DFT results

the gas-phase reaction AlCl → Al + Cl was studied in PBE0-D3(BJ), where its length of the Al-Cl bond to the dissociating ligand before dissociation equals 2.147 angstrom, its total Mayer-Wiberg bond order to the leaving ligand equals 1.04, its relaxed stretching force constant of the bond being broken equals 198 N/m, its sum of Bader atomic charges over the leaving ligand in the reactant equals -0.85 e and its vertical bond dissociation energy, electronic energy only equals 500 kJ/mol.